Simulation summary

| formula | space group | case | theory | remark | result |
|---|---|---|---|---|---|
| LuGa₂AlO₆ | R3, rhombohedral | - | r2SCAN | doubtful: it includes the strain energy of another functional's geometry | enthalpy of formation -2.75 eV per atom |
| VSnS3Se | P3m1 | +1.2% shear strain between [11-20] and [1-100] | PBE+D3(BJ) | - | net magnetic moment μ 0.17 μ_B/atom |